Ga5InRb4 (Imm2, orthorhombic) | DFT (PBEsol) | average volume per atom: 30.5 Å³/atom
BiTlAg2Cl6 (R3, rhombohedral), neutral Ag-site vacancy (VAg) (site 1 of 2), 30-atom host supercell | DFT-LDA (remark: doubtful) | net μ_spin per cell: 0.479 Bohr magnetons | max. atomic spin moment ms: 0.092 Bohr magnetons
Ir9Hf2Sc (P4/mmm, tetragonal), neutral Ir-site vacancy (VIr) (site 1 of 4), 24-atom host supercell | r2SCAN meta-GGA | DOS near EF (about ±0.4 eV): 0.808 states/eV per atom
Al3GaAs2Sb2 (P3m1, trigonal), (11-20) slab, 8.3 Å thin film | HSE06 hybrid DFT | average distance from each atom to its closest neighbor: 2.488 angstrom | extent of the slab's atomic coordinates along the surface normal: 7.174 angstrom | shortest interatomic distance d_min: 2.408 angstrom